Calculated properties

Within CCSD(T)//ωB97X-D3(BJ), gaseous InMe2(NH3) (name: amminedimethylindium) (remark: not checked against measurements) is found to have a first vertical ionization energy of 6.02 eV, an ionization energy (adiabatic) of 5.07 eV, a vertical EA of 0.46 eV, an adiabatic electron affinity EA_ad (anion fragments into a weakly bound complex) of 1.00 eV and an anion VDE (anion is a weakly bound complex of fragments) of 1.75 eV. the gas-phase reaction SiMe3(NMe2) → SiMe3 + NMe2 was studied in a collision-limit estimate on ωB97M(2)//PBE0-D3(BJ) (remark: not checked against measurements), where its log10 of the upper limit to the high-pressure-limit rate constant (s⁻¹) at 200 °C equals -25.0, its log10 of the upper limit to the high-pressure-limit rate constant (s⁻¹) at 300 °C equals -17.3 and its log10 of the upper limit to the high-pressure-limit rate constant (s⁻¹) at 400 °C equals -11.8. the reaction Mo((CH3)3CN)2(CH3NCH2)(N(CH3)2)* → Mo((CH3)3CN)2(N(CH3)2)* + CH3NCH2* on Mo(111) was studied in optB88-vdW//rev-vdW-DF2 (remark: the same calculation in rev-vdW-DF2 missed its lab check; the barrier may be too low, as DFT didn't follow the whole path), where its intrinsic activation energy of the surface step, from the adsorbed reactant equals 0.16 eV. polar Pca2₁ ZrO2 containing Gd on 6.25% of cation sites together with compensating O-site vacancies on 1.56% of O sites (uniform switching through the tetragonal structure, (001) film, ε_biax = +1%, one quasirandom Zr30Gd2O63 cell) was studied in LDA (remark: the same calculation in r2SCAN+rVV10 missed its lab check; real films switch at far lower fields), where its intrinsic coercive field from max. dE/dP along the path, forward switching equals 5.8 MV/cm and its intrinsic Ec from the steepest slope of the path (backward) equals 4.7 MV/cm. S in place of one Si atom 1.4 Å below the Si-terminated MnP-type RhSi(011) surface (axes b < a < c, S relaxes off the site) was studied in RPBE on rescaled rev-vdW-DF2 geometries (remark: the same calculation in rev-vdW-DF2 missed its lab check on pure metals; reference state: run without spin, though it may be magnetic), where its segregation energy E_seg with respect to the same type of site at a depth of 4.2 Å (negative if this site is favoured) equals -0.62 eV. The reaction O-H* + Ru(EtCp)2 → O-Ru(EtCp)* + EtCpH (Ru(EtCp)2 = bis(ethylcyclopentadienyl)ruthenium) on methyl-functionalized amorphous SiO2 (model of SiOCH) with 2.8 Si-CH3/nm² and 1.4 OH/nm² (10 Pa gas pressure, 1.45 nm² cell) was studied in transition-state theory on rev-vdW-DF2//r2SCAN+rVV10 (remark: this method missed its lab check on sticking probabilities; a higher saddle may lie on the way; one patch of a glass that a learned potential made; the slab may have a lower form), where its Arrhenius activation energy for reaction from the adsorbed state (250 °C) equals 1.84 eV, its log10 of the rate constant from the adsorbed state in s⁻¹ at 250 °C equals -5.5, its common logarithm of the rate coefficient for the reverse process (per second) at 250 °C equals 6.1 and its log10 of the site-normalised forward rate (s⁻¹) at 250 °C, reverse step neglected equals -12.3. Within PBEsol ΔSCF on r2SCAN+rVV10 geometries, a surface Ru atom (bonded to 9 Ru, and to Ga and Cl of the adsorbate; 0.1 Å above the adsorbate-free surface's top heavy atom; one of 3 alike) beside intact adsorbed GaCl3 on clean Ru(0001) (adsorbed at a surface density of 0.99 × 10¹⁴ per cm²) (remark: its lab check passed, but had no case like this; at best metastable, as a reacted form is lower) is found to have a Ru 3d5/2 binding energy (referenced to the Fermi level, calibrated to one measured line) of 279.70 eV and a Ru 3d5/2 core-level shift with respect to the substrate line of -0.30 eV. The (111) coherent twin boundary with a cation twin plane in cubic ScN (scandium mononitride) in Fm-3m (spacing between periodic images d = 28 Å) was studied in TASK on r2SCAN geometries (remark: not checked against measurements), where its computed band gap reduction equals 0.061 eV, its valence-band offset relative to the perfect crystal (positive when the edge is higher) equals 0.040 eV and its conduction band minimum relative to that of the pristine bulk equals -0.021 eV. Within transition-state theory on optB88-vdW//r2SCAN+rVV10 (no better than guessing on published processes), the initial uptake of tricarbonyl(cycloheptatriene)molybdenum after the inhibitor butanal (100 Pa; a full layer wherever it stays) on bare (100) face of TiN vs. amorphous SiO2 with 4.1 OH per nm² (10 Pa precursor partial pressure) (remark: r2SCAN+rVV10 missed its lab check on sticking probabilities; first steps on ideal surfaces, not a film's selectivity; one patch of a glass that a learned potential made; the limits are for a further step that takes 1 s or no time; the slab has a lower form; this approach missed its lab check on selectivity; uptake on SiO2 may be too low; uptake on TiN(100) may be too low) is found to have a lower limit of log10(uptake rate on TiN(100) / uptake rate on SiO2) at 150 °C of -34.6, a lower limit of log10(uptake rate on TiN(100) / uptake rate on SiO2) at 250 °C of -26.5, a lower limit of log10(uptake rate on TiN(100) / uptake rate on SiO2) at 350 °C of -22.6, an upper limit of the common logarithm of the ratio of the uptake rate on the (100) surface of TiN to that on SiO2 at 150 °C of -30.9, an upper limit of the common logarithm of the ratio of the uptake rate on the (100) surface of TiN to that on SiO2 at 250 °C of -22.9 and an upper limit of the common logarithm of the ratio of the uptake rate on the (100) surface of TiN to that on SiO2 at 350 °C of -17.5. Within r²SCAN, an excess K atom in non-crystalline TiO2 (in charge state +1, mean value across supercells) (remark: a learned potential made the glass) is found to have a Q_Bader(K) at the saddle point of the migration path of 0.81 e, a N↑ − N↓ at the saddle point of migration of 0 μ_B, a distance between K and the closest neighboring atom in the activated state of migration of 2.33 Å and a strain energy of the amorphous host at the migration saddle point of 2.49 eV. A Ga atom (bonded to 4 O; 3.83 Å from the defect) at an O vacancy (charge 0; the missing O was bonded to 1 Ga and 2 Zn; nearest metals Zn at 1.7 Å, Ga at 1.9 Å, Zn at 2.5 Å, Zn at 3.3 Å and Ga at 3.8 Å) in a-InGaZnO4 at a low density of 5.53 g/cm³ was studied in r²SCAN (remark: not checked against measurements; a learned potential made the glass; it may ionize in a larger cell; with the core hole its sign may differ), where its initial-state contribution to the Ga 1s binding energy shift from the average over Ga atoms in the defect-free film equals 0.07 eV and its initial-state Ga 1s core-level binding energy shift relative to the same atom in the defect-free structure equals 0.13 eV. Within RPBE, the asymmetric 52.2° grain boundary (3 -4 0)/(2 -11 10) (Σ75) in CsCl-type OsAl (remark: not checked against measurements) is found to have a grain boundary energy of 1.42 J/m2. Within transition-state theory on CCSD(T)//PBE0-D3(BJ), the gas-phase reaction Ta(OMe)5 → TaH(OMe)4 + HCHO (remark: not checked against measurements; the saddle lies below the separated products) is found to have a common logarithm of the unimolecular rate coefficient in the high-pressure limit (s⁻¹), 200 °C of -9.4, a common logarithm of the unimolecular rate coefficient in the high-pressure limit (s⁻¹), 300 °C of -5.4 and a common logarithm of the unimolecular rate coefficient in the high-pressure limit (s⁻¹), 400 °C of -2.6. the first transition state in the aqueous cleavage of the Sn-O bond of Sn(CH3)(OH)2-OSn(OH)2CH3 (a cluster model of a tin-oxo resist) by NH3 (3 further explicit waters, etchant at 1 mol/L, a path on which the metal first binds the new group; at this point: Sn-N forms) was studied in ωB97M-V/SMD//B3LYP-D4, where its Wiberg bond order (WBO) of the tin–oxygen bond to the leaving group equals 0.69, its net atomic charge of the tin centre from intrinsic atomic orbitals equals 1.83 e, its charge of the departing O atom in the intrinsic atomic orbital basis equals -1.04 e and its Sn-N Wiberg bond order (forming bond) equals 0.07. the transition state in the aqueous oxidation of the Ge-H bond of GeH(GeH3)2-H (a cluster model of germanium) by HO2⁻ (4 further explicit waters, etchant at 1 mol/L, one-step oxidation; at this point: Ge-O forms, H-O forms, Ge-H breaks and O-O breaks) was studied in ωB97M-V/SMD//B3LYP-D4 (remark: probably too high, as this functional overestimates saddles with a long O-O bond), where its Wiberg bond order (WBO) of the germanium–hydrogen bond to the leaving group equals 0.61, its net atomic charge of the germanium centre from intrinsic atomic orbitals equals 0.17 e, its charge of the departing H atom in the intrinsic atomic orbital basis equals 0.07 e and its Ge-O Wiberg bond order (forming bond) equals 0.16. Within r²SCAN, N_{i} migration in rock-salt magnesia (path: the lowest for long-range travel, charge -1) (remark: a rival form or path lies close; not checked against measurements) is found to have a lowest principal value of the migration dipole tensor, P_saddle − ⟨P_ground⟩ with the ground state averaged over its orientations (positive when it dilates the lattice) of -7.5 eV, a middle principal value of the elastic dipole difference between the transition state and the orientational average of the ground state, positive for expansion of 1.2 eV and a max. principal value of the migration dipole tensor, transition state minus orientational average of the ground state (> 0 for expansion) of 10.8 eV. Within r2SCAN+rVV10, one N2 molecule in amorphous phase of Al2SiO5 (at the transition state in one cell's bottleneck window, ringed by 4 aluminum, 2 silicon and 6 oxygen atoms, centered 1.95 Å from the nearest atom of the unperturbed matrix, closest approach 2.46 Å between nitrogen and oxygen) (remark: a learned potential made the glass; bonds of the glass change) is found to have a Bader charge q_mol of the molecule of -0.06 e, a molecular bond length of 1.113 Å, a displacement of the most displaced atom of the amorphous host of 1.10 Å and a glass strain energy of 1.14 eV. Within transition-state theory on PBEsol, isolated Cu(ads) at step B (triangular microfacet) of Rh(111) (remark: the same calculation in r2SCAN+rVV10 missed its lab check on barriers) is found to have a hopping rate per path for step descent at 25 °C of 1000 s⁻¹, a hopping rate per path for step descent at 100 °C of 76000 s⁻¹, a hopping rate per path for step descent at 250 °C of 1e+07 s⁻¹ and a hopping rate per path for step descent at 400 °C of 1.5e+08 s⁻¹. An O atom (bonded to 2 In and 2 Zn; 3.11 Å from the defect) at an O vacancy holding one H (charge -1; as H on metal; the missing O was bonded to 3 In; nearest metals In at 2.1 Å, In at 2.1 Å, In at 2.3 Å, In at 3.5 Å and Zn at 3.5 Å) in amorphous InZnO_x (In/Zn = 1/5) was studied in LAK on r2SCAN geometries (remark: such values missed their lab check; a learned potential made the glass; it may ionize in a larger cell; metals trap two of the electrons, and in HSE06 such forms are almost never as stable as charge +1; the sign means little, as η is near 1), where its nuclear quadrupole coupling constant C_Q of ¹⁷O equals -1.51 MHz. An O atom (bonded to 1 In and 2 Ga; 2.98 Å from the defect) at an O vacancy holding one H (charge -1; as H on metal; the missing O was bonded to 1 In and 2 Ga; nearest metals Ga at 1.6 Å, Ga at 2.2 Å, In at 2.5 Å, Ga at 2.7 Å and Ga at 3.5 Å) in amorphous In-Ga-Zn-O (In:Ga:Zn = 2:3:1) was studied in r²SCAN (remark: not checked against measurements; a learned potential made the glass; it may ionize in a larger cell; metals trap two of the electrons, and in HSE06 such forms are almost never as stable as charge +1; without the cell's charged background, about 0.2 eV higher per unit of positive charge; with the core hole its sign may differ), where its initial-state contribution to the O 1s binding energy shift from the average over O atoms in the defect-free film equals -0.63 eV and its initial-state O 1s core-level binding energy shift relative to the same atom in the defect-free structure equals -0.42 eV. A nitrogen atom occupying an oxygen lattice site in bixbyite indium(III) oxide (charge 0, spin 1/2, about C1 symmetry, nucleus: N with 4 In at 2.13 to 2.48 Å, part of the defect and with the most spin) was studied in HSE, where its ¹⁴N isotropic hyperfine coupling constant equals 23.2 MHz, its ¹⁴N dipolar HFCC A_dip (A∥ = A_iso + 2A_dip) equals 36.5 MHz, its ¹⁴N nuclear quadrupole coupling constant equals 5.35 MHz, its asymmetry parameter of the electric-field-gradient (EFG) tensor equals 0.04, its N↑ − N↓ in the atom's Voronoi cell equals 0.835 electrons and its s-projected spin magnetization within the atom's PAW sphere equals 0.019 electrons. the gas-phase dissociative ionization e⁻ + BHEt2 → BHEt⁺ + C2H5 + 2 e⁻ was studied in ωB97M-V//ωB97X-D3(BJ) (remark: not checked against measurements), where its 0 K thermochemical threshold energy equals 11.07 eV. Within HSE, In on Hf's site in HfO2 in Pca21 (in its lowest form at each charge) (remark: not checked against measurements) is found to have a ΔEf (q = -1, EF = E_VBM) at a hydrostatic volume change ΔV/V0 = -1.5% of 79 meV, a ΔEf (q = -1, EF = E_VBM) at a hydrostatic volume change ΔV/V0 = +1.5% of -76 meV, a change in defect formation energy at -2% biaxial strain in the (001) plane for charge state -1, with the Fermi level at the VBM of 86 meV, a change in defect formation energy at +2% biaxial strain in the (001) plane for charge state -1, with the Fermi level at the VBM of -119 meV, a strain-induced shift in formation energy for charge state q = -1 with EF at the valence band maximum, uniaxial stress along [100], ε = -1% of 0 meV and a strain-induced shift in formation energy for charge state q = -1 with EF at the valence band maximum, uniaxial stress along [100], ε = +1% of -3 meV. Within HSE, Cl on O's site in amorphous In-Ga-Zn oxide (In:Ga:Zn = 1:2:1) (mean over sites, Fermi level at the conduction band minimum, against ½Cl2 and ½O2) (remark: a learned potential made the glass; not checked against measurements; some of its traps are shallow in r2SCAN, and may ionise in a larger cell) is found to have a defect formation energy, q = -1 of 2.95 eV.